With HSE06 ΔSCF on r2SCAN+rVV10 geometries, we obtain for a surface Ga atom (bonded to 3 O, and to O of the adsorbate; 1.3 Å below the adsorbate-free surface's top heavy atom) beside intact adsorbed O3 on amorphous InGaZnO4 with a surface OH density of 6.9 nm⁻² (adsorbate coverage of 0.86 per nm²) (remark: its lab check passed, but had no case like this; one small patch, and a learned potential made the glass; the surface is metastable, as it has a lower form; a bond of the surface opens) a Ga 2p3/2 CLS relative to the substrate component of 0.50 eV.